Simulation summary

r²SCAN + T-matrix and Boltzmann transport gives N at the O position in baddeleyite-type hafnium(IV) oxide (3-coordinated O site, defect charge +4, 1 unpaired electron, N off-centre in a vacancy–interstitial-like configuration, phonon scattering by free carriers omitted, defect density 1×10²⁰ cm⁻³, directional average) (remark: this method missed its lab check on dopants that give free carriers; the defect's scattering is probably a little low; leaves out scattering by the defect's spin or reorientation; the host's anharmonic force constants fit less well than usual) a phonon thermal conductivity at room temperature with mean free paths limited to 20 nm by boundary scattering of 4.25 W/mK, a phonon thermal conductivity at room temperature with mean free paths limited to 100 nm by boundary scattering of 6.16 W/mK and a phonon thermal conductivity at room temperature with mean free paths limited to 1000 nm by boundary scattering of 8.42 W/mK.

HSE06 (partly with r²SCAN force constants) + T-matrix and Boltzmann transport gives Mn at the Ga position in monoclinic gallium sesquioxide (octahedrally coordinated Ga site, +1 charge state, spin with 3 unpaired electrons, without carrier scattering, 1e20 cm⁻³ defects, averaged over crystal directions) (remark: the same calculation in r2SCAN missed its lab check on dopants that give free carriers; the defect's scattering is probably a little low; leaves out scattering by the defect's spin or reorientation) a phonon thermal conductivity at room temperature with mean free paths limited to 20 nm by boundary scattering of 5.38 W/mK, a phonon thermal conductivity at room temperature with mean free paths limited to 100 nm by boundary scattering of 8.58 W/mK and a phonon thermal conductivity at room temperature with mean free paths limited to 1000 nm by boundary scattering of 12.9 W/mK.

PBEsol (partly with r²SCAN force constants) + T-matrix and Boltzmann transport predicts that Mn at the Si position in 4H-carborundum (4H structure, k site of the Si sublattice, defect charge -1, 4 unpaired spins, scattering by free electrons and holes omitted, mean over crystal directions) (remark: the same calculation in r2SCAN missed its lab check on dopants that give free carriers; the defect's scattering is probably a little low; leaves out scattering by the defect's spin or reorientation; rough, as it's largely extrapolated to long waves; rough, as its electronic state depends on the k-points; rough, as an atom is too loosely held to be harmonic; sensitive to a small gap between the defect's levels) has a lattice thermal conductivity (LTC) with 1 × 10^21 defects/cm^3 at room temperature of 17.0 W/mK.

HSE06 (partly with r²SCAN force constants) + T-matrix and Boltzmann transport predicts that interstitial B in wurtzite GaN (space group P63mc) (charge +1, no free-carrier scattering, 1e20 defects/cm³, averaged over directions) (remark: the same calculation in r2SCAN missed its lab check on dopants that give free carriers; the defect's scattering is probably a little low) has a phonon thermal conductivity at room temperature with mean free paths limited to 20 nm by boundary scattering of 16.0 W/mK, a phonon thermal conductivity at room temperature with mean free paths limited to 100 nm by boundary scattering of 34.8 W/mK and a phonon thermal conductivity at room temperature with mean free paths limited to 1000 nm by boundary scattering of 67.7 W/mK.

HSE06 (partly with r²SCAN force constants) + T-matrix and Boltzmann transport predicts that Se on Si's site in diamond cubic Si (space group Fd-3m) (neutral) (remark: the same calculation in r2SCAN missed its lab check; rough, as its electronic state depends on the k-points; the force constants are rough) has a 300 K lattice thermal conductivity at a defect density of 1E17 cm-3 of 173 W/mK, a phonon heat conductivity for 1 × 10¹⁸ defects per cubic centimetre at room temperature of 167 W/mK, a lattice thermal conductivity (LTC) with 1 × 10^19 defects/cm^3 at room temperature of 134 W/mK and a lattice thermal conductivity (LTC) with 1 × 10^20 defects/cm^3 at room temperature of 69.9 W/mK.

HSE06 (partly with r²SCAN force constants) + T-matrix and Boltzmann transport predicts that Co at the Zn position in wurtzite zinc monoxide (space group P63mc, hexagonal) (orientation-averaged, defect charge +1, spin moment 4 μ_B, concentration 1·10²⁰ cm⁻³, neglecting scattering by free electrons and holes) (remark: the same calculation in r2SCAN missed its lab check on dopants that give free carriers; the defect's scattering is probably a little low; leaves out scattering by the defect's spin or reorientation; the change in the bonds probably reaches beyond the atoms calculated) has a phonon thermal conductivity at room temperature with mean free paths limited to 20 nm by boundary scattering of 10.3 W/mK, a phonon thermal conductivity at room temperature with mean free paths limited to 100 nm by boundary scattering of 20.4 W/mK and a phonon thermal conductivity at room temperature with mean free paths limited to 1000 nm by boundary scattering of 35.3 W/mK.

HSE06 (partly with r²SCAN force constants) + T-matrix and Boltzmann transport gives Fe at an interstitial site in tetragonal rutile tin(IV) oxide (orientation-averaged, defect charge +2, spin moment 4 μ_B, concentration 1·10²⁰ cm⁻³, neglecting scattering by free electrons and holes) (remark: the same calculation in r2SCAN missed its lab check on dopants that give free carriers; the defect's scattering is probably a little low; leaves out scattering by the defect's spin or reorientation) a lattice thermal conductivity at room temperature with defect scattering from force-constant changes only (defect mass neglected) of 32.4 W/mK.

r²SCAN + T-matrix and Boltzmann transport gives Cr at the In position in zincblende indium monoarsenide (q = +1, S = 2/2, without phonon–carrier scattering, n_def = 1×10²⁰ cm⁻³) (remark: this method missed its lab check on dopants that give free carriers; leaves out scattering by the defect's spin or reorientation; the host's gap nearly or wholly closes in this functional) a phonon thermal conductivity at room temperature with the defect's mass mismatch but unchanged force constants of 20.8 W/mK.

PBEsol (partly with r²SCAN force constants) + T-matrix and Boltzmann transport predicts that a substitutional Ta atom in germanium-I (defect charge +1, off-center Ta resembling an interstitial next to a vacancy, scattering by free carriers excluded, 1e20 defects per cm³) (remark: the same calculation in r2SCAN missed its lab check on dopants that give free carriers; from a small supercell, whose images affect the defect strongly; the host's gap nearly or wholly closes in this functional; the force constants are rough; sensitive to a small gap between the defect's levels) has a phonon thermal conductivity at room temperature with mean free paths limited to 20 nm by boundary scattering of 4.26 W/mK, a phonon thermal conductivity at room temperature with mean free paths limited to 100 nm by boundary scattering of 6.47 W/mK and a phonon thermal conductivity at room temperature with mean free paths limited to 1000 nm by boundary scattering of 9.57 W/mK.

PBEsol (partly with r²SCAN force constants) + T-matrix and Boltzmann transport gives H at the Sb position in zincblende gallium(III) antimonide (space group F-43m, cubic) (charge state 0, off-center H resembling a vacancy-interstitial pair, defect density 1e20 cm⁻³) (remark: the same calculation in r2SCAN missed its lab check; from a small supercell, whose images affect the defect strongly; the host's gap nearly or wholly closes in this functional; rough, as an atom is too loosely held to be harmonic) a phonon thermal conductivity at room temperature with the defect's mass mismatch but unchanged force constants of 21.8 W/mK and a phonon thermal conductivity at room temperature with defect-induced force-constant changes but no mass difference of 6.48 W/mK.

PBEsol (partly with r²SCAN force constants) + T-matrix and Boltzmann transport gives Pt at the Ga position in ZnInGaO4 (IGZO) (space group R3m, rhombohedral) (ordered structure, neutral charge state with 1 unpaired electron, defect concentration 1×10²⁰ cm⁻³) (remark: the same calculation in r2SCAN missed its lab check; leaves out scattering by the defect's spin or reorientation; the real, disordered material conducts heat much less well) a phonon thermal conductivity normal to the c-axis at room temperature of 16.0 W/mK and a lattice contribution to the thermal conductivity in the c direction at room temperature of 12.1 W/mK.

PBEsol (partly with r²SCAN force constants) + T-matrix and Boltzmann transport gives Ta at the In position in wurtzite indium mononitride (space group P63mc, hexagonal) (charge state +2, free-carrier scattering neglected, defect concentration 1 × 10²⁰ cm⁻³, directionally averaged) (remark: the same calculation in r2SCAN missed its lab check on dopants that give free carriers; the defect's scattering is probably a little low; from a small supercell, whose images affect the defect strongly; the host's gap nearly or wholly closes in this functional) a phonon thermal conductivity at room temperature with mean free paths limited to 20 nm by boundary scattering of 10.0 W/mK, a phonon thermal conductivity at room temperature with mean free paths limited to 100 nm by boundary scattering of 23.3 W/mK and a phonon thermal conductivity at room temperature with mean free paths limited to 1000 nm by boundary scattering of 44.5 W/mK.